Simulation summary

compound, symmetry, system, functional, remark, result, observed
Zr3ZnO, Cmcm, -, GGA-PBEsol, -, θD from the mean sound velocity 425.1 K, -
Cs6AgAuO2, P-6m2, -, WC, -, calculated E_gap 1.4 eV, -
beryllium phosphide BeP2, C2/c, "(0 0 1) surface plane, film 11.2 angstroms in thickness", HISS, -, calculated Eg^dir 1.808 eV, -
iron niobium sulfide FeNb2S6, Cm, -, r²SCAN+D3(BJ), doubtful, conduction-band effective mass 0.52 m0, -
Ti7PtC5, R-3m, middle pair, r²SCAN+SOC, -, electronic DOS in a window of about ±0.4 eV centered on the Fermi energy 0.493 states/eV per atom, -
Au-Cu compound AuCu, Pmma, "neutral Cu vacancy, simulation box of 32 atoms", r²SCAN, -, "avg. 1NN radial relaxation around the defect (+ outward, − inward) -0.023 Å; greatest distance moved by any host atom 0.070 Å", -
cubic ZrV2O7, Pa-3, "Pt on the Zr site, 1-in-4 replacement", HSEsol, -, calculated largest gap near EF 3.282 eV; calculated HOMO-LUMO gap 3.282 eV, "undoped ZrV2O7 (Pa-3): optical gap = 2.05 eV (ceramic, 298 K, UV-vis absorption)"
Hf-Pd-Ag-Al compound HfPdAgAl, F-43m, "(1 1 0) surface plane, film 6.8 angstroms in thickness", r²SCAN, -, γ_surf 1.5 J/m2, -
tetragonal ZrO2, -, "W on the Zr site, 1-in-8 replacement", HSE06, -, calculated largest gap near EF 2.611 eV; calculated HOMO-LUMO gap 2.510 eV; total spin magnetic moment of the cell 2 Bohr magnetons; maximum site-projected spin moment 1.591 Bohr magnetons, "undoped ZrO2 (tetragonal, P42/nmc): band gap = 5.8 eV"
V-Mn-Ir compound VMnIr2, P4/mmm, "Rh on the Ir site, 1-in-16 replacement", optB88-vdW, doubtful: it includes the strain energy of another functional's geometry, substitution energy E_sub 0.2 eV, -
chalcopyrite ZnSnAs2, -, -, HSE12s, -, calculated largest gap near EF 0.842 eV; calculated HOMO-LUMO gap 0.842 eV, "band gap = 0.73 eV (chalcopyrite, at Γ)"
Pb3S2Te, C2/c, -, LAK, -, harmonic average of the effective mass of holes over crystal directions 0.168 m0, -
strontium calcium rhodium germanide SrCaRh2Ge2, P4mm, "Pb on the Ge site (site 2 of 2), 12.5% Pb substitution", r²SCAN, -, electronic DOS in a window of about ±0.4 eV centered on the Fermi energy 0.581 states/eV per atom, -
(0 0 1) Ni5GeAs2 surface, Immm, film 11.2 angstroms in thickness, LDA, -, electronic DOS in a window of about ±0.2 eV centered on the Fermi energy 0.631 states/eV per atom, -
NaBaAgSnSe4, I-4, "Ca on the Na site, 1-in-4 replacement", r²SCAN+SOC, -, calculated largest gap near EF 1.171 eV; calculated HOMO-LUMO gap 0.000 eV, -
In6NPSb4, Pmm2, "Ge on the Sb site (site 1 of 2), 1-in-8 replacement", r²SCAN, -, electronic DOS in a window of about ±0.4 eV centered on the Fermi energy 0.172 states/eV per atom, -
VNi, P4/mmm, -, PET-OMat-S (machine-learned potential), -, heat of formation -0.2 eV atom⁻¹, -
RbMgSb, P4/nmm, "(100) surface, 12.1 Å film", GGA-PBEsol, -, γ_surf 0.5 J/m2, -
(0 1 0) RbAgH2Br4 surface, I222, film 12.1 angstroms in thickness, HISS, -, conduction band minimum below the vacuum level 2.3 eV, -
(1 0 0) PuOBr surface, P4/nmm, film 4.0 angstroms in thickness, GGA-PBEsol, -, total magnetic moment per atom 1.7 Bohr magnetons per atom, -
Cu2Ga4S6IBr, P1, -, GGA-PBEsol, doubtful: it relaxed to a cell whose proportions differ from the given one's by over 8%, heat of formation -0.6 eV atom⁻¹, -
ZnN6, C2, "Bi substituting for Zn, 1 in 6", r²SCAN+D3(BJ)-ATM, -, total spin magnetic moment of the cell 1 Bohr magnetons; maximum site-projected spin moment 0.220 Bohr magnetons, -
cobalt platinum telluride Co2PtTe4, I41/amd, "P on the Te site, 1-in-16 replacement", BEEF-vdW, -, electronic DOS in a window of about ±0.4 eV centered on the Fermi energy 0.498 states/eV per atom, -
Ba4SeSTe2, Pmm2, -, r²SCAN, -, harmonic average of the effective mass of holes over crystal directions 0.530 m0; modulus of rigidity (Hill average) 20.68 GPa; Young's modulus E in the Hill approximation 51.92 GPa; Ba2SeTe–Ba2STe mixing energy (Pmmn endmembers as reference) 2.610 meV per atom; Poisson's ratio from the Hill-averaged bulk and shear moduli 0.255; isotropic aggregate VP 3.611 km/s, -